Computed values

DFT (r2SCAN) predicts that the (101) face of Y<sub>4</sub>TaN<sub>5</sub> in I4, No. 79 (terminated by a half layer of N over Y) has a mean surface excess energy per unit area of 1.70 J m-2 and a mean tensile surface stress averaged over in-plane directions of 0.9 N/m. r²SCAN with HSE06 band edges gives a P-for-N substitution in β-SrNH (under the most favorable growth conditions for the defect) (remark: further charges may be stable) a defect formation energy ΔH<sub>D</sub>,q (q = +4, E<sub>F</sub> = E<sub>V</sub>) of -1.46 eV, a defect formation energy ΔH<sub>D</sub>,q (q = +3, E<sub>F</sub> = E<sub>V</sub>) of -0.14 eV, a defect formation energy ΔH<sub>D</sub>,q (q = +2, E<sub>F</sub> = E<sub>V</sub>) of 0.28 eV, a defect formation energy ΔH<sub>D</sub>,q (q = 0, E<sub>F</sub> = E<sub>V</sub>) of 1.96 eV, a defect formation energy ΔH<sub>D</sub>,q (q = -1, E<sub>F</sub> = E<sub>V</sub>) of 5.10 eV and a defect formation energy ΔH<sub>D</sub>,q (q = -2, E<sub>F</sub> = E<sub>V</sub>) of 7.53 eV. DFT (r2SCAN) gives KSc<sub>2</sub>F<sub>7</sub> in Cmmm, No. 65 a minimum Sc–F interatomic distance of 2.02 Å and a minimum K–F interatomic distance of 2.82 Å. DFT (r2SCAN) predicts that the (001) face of ZrRh<sub>4</sub>Zn<sub>2</sub>Ga in P4/mmm, No. 123 (terminated by a half layer of ZnGa over 2 Rh) has a Δz of surface Zn (positive away from the slab center) of -0.07 Å and a Δz of surface Ga (positive away from the slab center) of -0.42 Å. DFT (r2SCAN) gives dilute-limit Zr incorporation in Y<sub>2</sub>RhSi<sub>2</sub> in C2/m, No. 12 (remark: it replaces Y; with a chemical potential of -0.77 eV for the replaced atom) a dissolution energy from the elemental solute of -0.61 eV. hybrid DFT (HSE06) gives N on Si's site next to interstitial O in diamond cubic Si in Fd-3m a binding energy E<sub>b</sub> (positive = bound) for Fermi energy at the valence band edge of 0.79 eV, a binding energy E<sub>b</sub> (positive = bound) for Fermi energy at mid-gap of 0.95 eV, a binding energy E<sub>b</sub> (positive = bound) for Fermi energy at the conduction band edge of 0.91 eV and a binding energy E<sub>b</sub> (positive = bound) for neutral defects of 0.95 eV. DFT (r2SCAN) predicts that dilute-limit Mg incorporation in tetragonal FeSi<sub>2</sub> (remark: it replaces Si) has an enthalpy of dissolution per solute atom at saturation of 0.88 eV and a misfit volume ΔV of 6.0 Å³ per solute atom. r²SCAN+rVV10 on a learned potential's paths gives Se migration by the vacancy mechanism in 3R-NbSe2 in R3m (path: the easiest that leads in all three directions) a 3D migration barrier of 3.27 eV. r²SCAN+rVV10 with HSE06 band edges predicts that the Se self-interstitial in In<sub>2</sub>Te<sub>2</sub>Se in Cc, No. 9 (under the most favorable growth conditions for the defect) has a defect formation energy E^f for a mid-gap Fermi level of 1.29 eV. DFT (r2SCAN) predicts that the (100) face of La<sub>2</sub>Mg<sub>4</sub>IrPd in Amm2, No. 38 (terminated by a half layer of Mg over LaPd) has a work function φ of 3.21 eV. DFT (r2SCAN) gives the (101) face of Pd<sub>21</sub>Ge<sub>8</sub> in I4<sub>1</sub>/a, No. 88 (terminated by Pd over Pd<sub>3</sub>Ge) a Δz of surface Pd (positive away from the slab center) of -0.35 Å. DFT (r2SCAN) gives the (0001) surface of Co3Si in P63/mmc (ending in Co3Si over Co3Si) a magnetic moment within the atomic spheres of the uppermost Co atoms of 1.83 μB. r²SCAN with HSE06 band edges gives a Si monovacancy in BaSi<sub>6</sub>ON<sub>8</sub> in Imm2, No. 44 (crystallographic site 4d, (x, y, z) = (0, 0.34, 0.46)) a trap level E<sub>t</sub> − E<sub>v</sub> (-3/-4) of 2.91 eV and a trap depth E<sub>c</sub> − E<sub>t</sub> (-3/-4) of 2.71 eV. r²SCAN+rVV10 gives the (100) face of bismuthinite (Bi<sub>2</sub>S<sub>3</sub>) (terminated by S over Bi, from the bulk band edges) a conduction band minimum below the vacuum level of 4.17 eV. r²SCAN+rVV10 predicts that InHCl<sub>4</sub> in C2/c, No. 15 (remark: The exfoliation energy lies outside the usual range, so it may be wrong) has a geometric thickness of one layer (without vdW radii) of 5.44 Å, a repeat distance per layer in the bulk of 8.69 Å and a d<sub>min</sub> (interlayer, atom to atom) of 3.59 Å. hybrid DFT (HSE06) predicts that Na on the Ta site in natrotantite (Na<sub>2</sub>Ta<sub>4</sub>O<sub>11</sub>) (crystallographic site 6b, atomic coordinates (0, 0, 0)) has a trap level E<sub>t</sub> − E<sub>v</sub> (0/-1) of 1.72 eV, a trap depth E<sub>c</sub> − E<sub>t</sub> (0/-1) of 3.30 eV, a trap level E<sub>t</sub> − E<sub>v</sub> (-1/-4) of 1.83 eV and a trap depth E<sub>c</sub> − E<sub>t</sub> (-1/-4) of 3.18 eV. CCSD(T) embedded in RPA+ predicts that Fe diffusing interstitially in zincblende BN (charge state +2) (remark: At the highest saddle the closed shell isn't the lowest electronic state; this method missed its lab check) has a ΔE<sub>m</sub> for three-dimensional migration of 3.72 eV. r²SCAN with HSE06 band edges predicts that interstitial H in GaAlN2 in Pmc21 (in the growth that favours it most) has a defect formation energy ΔH<sub>D</sub>,q (q = +1, E<sub>F</sub> = E<sub>V</sub>) of -0.06 eV and a defect formation energy ΔH<sub>D</sub>,q (q = -1, E<sub>F</sub> = E<sub>V</sub>) of 6.04 eV. DFT (r2SCAN) gives the (100) face of YMg<sub>2</sub>Co in P-1, No. 2 (terminated by Mg over Y) a magnetic moment within the atomic spheres of the uppermost Co atoms of 1.49 μB. hybrid DFT (HSE06) gives a W-for-Si substitution in Si<sub>2</sub>ON<sub>2</sub> in Cmc2<sub>1</sub>, No. 36 a trap level E<sub>t</sub> − E<sub>v</sub> (+2/+1) of 1.42 eV, a trap depth E<sub>c</sub> − E<sub>t</sub> (+2/+1) of 5.17 eV, a trap level E<sub>t</sub> − E<sub>v</sub> (+1/0) of 2.91 eV, a trap depth E<sub>c</sub> − E<sub>t</sub> (+1/0) of 3.68 eV, a trap level E<sub>t</sub> − E<sub>v</sub> (0/-1) of 4.99 eV and a trap depth E<sub>c</sub> − E<sub>t</sub> (0/-1) of 1.60 eV. r²SCAN+rVV10 with HSE06 band edges predicts that a Mg-for-Cu substitution in BaYCuSe<sub>3</sub> in Cmcm, No. 63 (remark: further charges may be stable) has a trap level E<sub>t</sub> − E<sub>v</sub> (+1/0) of 1.74 eV and a trap depth E<sub>c</sub> − E<sub>t</sub> (+1/0) of 0.04 eV. r²SCAN+U gives the (100) surface of SrMn2(PO4)2 in P-1 (ending in Sr over Mn, from the bulk band edges) a conduction band minimum below the vacuum level of 1.46 eV. hybrid DFT (HSE06) gives the (11-1) face of SrCrF<sub>6</sub> in C2/m, No. 12 (terminated by 2 F over SrCrF<sub>2</sub>, from the bulk band edges) an ionisation energy of 9.87 eV. hybrid DFT (HSE06) predicts that the (101) surface of Sr2ZnGe2O7 in P-421m (ending in O (out of GeO) over Sr, O, O, Ge (out of GeO) and O, from the bulk band edges) has a conduction band minimum below the vacuum level of 2.13 eV.